Ru<sub>48</sub>Ta<sub>12</sub>N<sub>40</sub> (amorphous), generated by melt quenching by PBEsol (remark: some light atoms bonded to each other; a learned potential made the glass) => typical distance from Ta to the nearest atom of the same element 3.37 Å, typical Ta-to-nearest-N distance 2.00 Å, typical Ta-to-nearest-Ru distance 2.73 Å, typical distance from N to the nearest atom of the same element 2.68 Å, typical N-to-nearest-Ru distance 1.97 Å, typical distance from Ru to the nearest atom of the same element 2.57 Å